First-principles data

1. Al2GaAs3 in C2221, on the lattice of GaAl2P3: r2SCAN mean distance to the closest neighbouring atom 2.366 Å, average As-site bond length (4 nearest neighbors) 2.367 Å
2. HgNiRhCd in F-43m, on the lattice of CdRhNiIn: r2SCAN mean distance to the closest neighbouring atom 2.731 Å, average Hg-site bond length (8 nearest neighbors) 2.731 Å
3. SnAg2MgSe4 in P-42m, +3% uniaxial strain along [001], other dimensions held: r2SCAN mean distance to the closest neighbouring atom 2.610 Å, minimum first-shell coordination distance d_min of Ag 2.684 Å, distance from Ag to its farthest first-shell neighbor 2.684 Å
4. LaGeN2F in Cmcm, -2.4% uniaxial strain along [100], other dimensions held: HSE06 mean distance to the closest neighbouring atom 2.035 Å, minimum first-shell coordination distance d_min of F 2.587 Å, distance from F to its farthest first-shell neighbor 3.222 Å
5. SnCuPdLu in F-43m, on the lattice of ScPdCuSn: r2SCAN mean distance to the closest neighbouring atom 2.799 Å, average Lu-site bond length (8 nearest neighbors) 2.799 Å
6. AuFeF6 in R-3, on the lattice of RuAuF6: r2SCAN mean distance to the closest neighbouring atom 1.944 Å, average Fe-site bond length (6 nearest neighbors) 1.918 Å
7. Zn2Mg2STe3 in Pmm2, +3% uniaxial strain along [100], other dimensions held: r2SCAN mean distance to the closest neighbouring atom 2.570 Å, minimum first-shell coordination distance d_min of S 2.466 Å, distance from S to its farthest first-shell neighbor 2.526 Å
8. ZrKSbO5 in C2/c, on the lattice of KZrPO5: r2SCAN mean distance to the closest neighbouring atom 1.961 Å, average Sb-site bond length (4 nearest neighbors) 1.853 Å
9. PbCu2Te3 in Imm2, on the lattice of Cu2SnTe3: r2SCAN mean distance to the closest neighbouring atom 2.596 Å, average Pb-site bond length (4 nearest neighbors) 2.930 Å
10. ScBiO4 in C2/c, on the lattice of YBiO4: r2SCAN mean distance to the closest neighbouring atom 2.124 Å, average Sc-site bond length (8 nearest neighbors) 2.385 Å
11. CdSnF6 in P312, on the lattice of MgSnF6: r2SCAN mean distance to the closest neighbouring atom 1.977 Å, average Cd-site bond length (6 nearest neighbors) 2.162 Å
12. ZrP2O6F2 in P-3m1, +3% biaxial strain in the (0001) plane, other dimensions held: r2SCAN+D3(BJ) mean distance to the closest neighbouring atom 1.576 Å, minimum first-shell coordination distance d_min of O 1.518 Å, distance from O to its farthest first-shell neighbor 1.518 Å
13. VO in P4/nmm, +0.75% shear strain between [100] and [001]: PBEsol mean distance to the closest neighbouring atom 2.036 Å, minimum first-shell coordination distance d_min of O 2.036 Å, distance from O to its farthest first-shell neighbor 2.118 Å
14. Cd3Ni2 in P-3m1, on the lattice of Pd2Cd3: r2SCAN mean distance to the closest neighbouring atom 2.654 Å, average Ni-site bond length (11 nearest neighbors) 2.838 Å
15. KICl2 in R-3m, on the lattice of RbICl2: HSE06 mean distance to the closest neighbouring atom 2.819 Å, average K-site bond length (14 nearest neighbors) 3.879 Å
16. SrAl2S4 in I422, on the lattice of BaAl2S4: HSE06 mean distance to the closest neighbouring atom 2.414 Å, average Sr-site bond length (8 nearest neighbors) 3.303 Å
17. MgCu2SnSe4 in I-4, +3% shear strain between [110] and [001]: r2SCAN mean distance to the closest neighbouring atom 2.455 Å, minimum first-shell coordination distance d_min of Cu 2.410 Å, distance from Cu to its farthest first-shell neighbor 2.435 Å
18. MgPbSSe in P-4m2, on the lattice of CdMgSSe: r2SCAN mean distance to the closest neighbouring atom 2.467 Å, average Pb-site bond length (4 nearest neighbors) 2.748 Å
19. PbNiZr2 in P21/m, on the lattice of Zr2NiGe: r2SCAN mean distance to the closest neighbouring atom 2.587 Å, average Pb-site bond length (2 nearest neighbors) 2.572 Å
20. Zn2MgSeTe2 in Imm2, +4.5% shear strain between [100] and [010]: r2SCAN mean distance to the closest neighbouring atom 2.547 Å, minimum first-shell coordination distance d_min of Zn 2.472 Å, distance from Zn to its farthest first-shell neighbor 2.652 Å
21. In2ScRbI6 in R3, on the lattice of RbYIn2I6: r2SCAN mean distance to the closest neighbouring atom 3.097 Å, average Sc-site bond length (6 nearest neighbors) 2.924 Å
22. Fe2Ni2Ga in R-3m, on the lattice of Fe2Ni2Al: r2SCAN mean distance to the closest neighbouring atom 2.448 Å, average Ga-site bond length (8 nearest neighbors) 2.475 Å
23. HfPb2GeO8 in Immm, on the lattice of HfSn2GeO8: r2SCAN mean distance to the closest neighbouring atom 1.940 Å, average Pb-site bond length (6 nearest neighbors) 2.103 Å
24. Zr4CN3 in Pm, on the lattice of Nb4CN3: r2SCAN mean distance to the closest neighbouring atom 2.058 Å, avg. 1NN shell distance (Zr site) 2.170 Å
25. LuSeO3F in P21/m, on the lattice of InSeO3F: HSE06 mean distance to the closest neighbouring atom 1.824 Å, average Lu-site bond length (7 nearest neighbors) 2.215 Å
26. rock-salt HfN, +1.6% uniaxial strain along [111], other dimensions held: r2SCAN mean distance to the closest neighbouring atom 2.275 Å, minimum first-shell coordination distance d_min of Hf 2.275 Å, distance from Hf to its farthest first-shell neighbor 2.275 Å
27. GaTi2N in R-3m, +0.75% shear strain between [1-100] and [0001]: r2SCAN mean distance to the closest neighbouring atom 2.249 Å, minimum first-shell coordination distance d_min of N 2.076 Å, distance from N to its farthest first-shell neighbor 2.081 Å
28. ZnBeTe2 in R3m, +2.4% biaxial strain in the (0001) plane, other dimensions held: r2SCAN mean distance to the closest neighbouring atom 2.533 Å, minimum first-shell coordination distance d_min of Te 2.459 Å, distance from Te to its farthest first-shell neighbor 2.656 Å
29. AlSc3 in I4/mmm, on the lattice of Sc3Ga: PBEsol mean distance to the closest neighbouring atom 2.977 Å, average Al-site bond length (12 nearest neighbors) 3.066 Å
30. BiAu4Ca4Sb3 in P-43m, on the lattice of Sr4Au4BiSb3: r2SCAN mean distance to the closest neighbouring atom 3.035 Å, average Ca-site bond length (4 nearest neighbors) 3.050 Å
31. TaNb2 in C2/m, +1.5% uniaxial strain along [100], other dimensions held: r2SCAN mean distance to the closest neighbouring atom 2.852 Å, minimum first-shell coordination distance d_min of Ta 2.869 Å, distance from Ta to its farthest first-shell neighbor 2.898 Å
32. CoMn in Pmmn, on the lattice of MnIr: PBEsol mean distance to the closest neighbouring atom 2.548 Å, average Co-site bond length (12 nearest neighbors) 2.595 Å